Computed values

- cleavage of the TiH$_{2}$F–F bond in gas-phase TiH$_{2}$F$_{2}$: B2GP-PLYP-D3(BJ)//ωB97X-D3(BJ) (remark: not checked against measurements) BDE at 0 K 6.09 eV
- gas-phase dissociation GeMe2F → GeMe2 + F: B2GP-PLYP-D3(BJ)//ωB97X-D3(BJ) (remark: not checked against measurements; a structure keeps a stray imaginary mode) BDE at 0 K 4.38 eV
- cleavage of the SiH(C$_{2}$H$_{4}$)–H bond in gas-phase SiH$_{2}$(C$_{2}$H$_{4}$): ωB97M-V//ωB97X-D3(BJ) (remark: not checked against measurements) BDE at 0 K 3.93 eV
- the gas-phase dissociation CF3CH2CF3 → CF3CHCF3 + H, parent molecule: 1,1,1,3,3,3-hexafluoropropane: r²SCAN-D4//ωB97X-D3(BJ) (remark: not checked against measurements) BDE at 0 K 4.23 eV